First-principles data

1. HfZn$_8$ (space group #139): r2SCAN+SOC average volume per atom 14.9 Å3/atom